At the DFT (PBEsol) level, the band of the torsion of OH bonded to Si (mixed with the bend of HfH bonded to five C, N and O; the lower in wavenumber of 2 such; one mode per cell) at the reacting site after the step O-Hf(C5H5)(NMe2)2* → O-HfH(C5H5)(NMe2)* + MeN=CH2 (earlier: HfCp(NMe2)3 binds at O-H and loses NMe2 as HNMe2) on α-cristobalite SiO2(101) with 4.9 single silanols per nm² (1.6 nm² cell) (remark: not checked against measurements; the product may have lower forms; less sure, as it couples to atoms that were held) shows an infrared intensity per cell for polarization perpendicular to the surface of 16 km/mol. According to rev-vdW-DF2, the band of the Si-O stretch of OH bonded to Si (one mode per cell) at the reacting site before the step O-H* + MoO2Cl2 → O-MoO2Cl* + HCl on Si(100)-(2×1), with one OH and one H on each dimer, and every OH on the same side of the row (1.2 nm² cell) (remark: not checked against measurements) has an infrared intensity per cell for polarization perpendicular to the surface of 54 km/mol.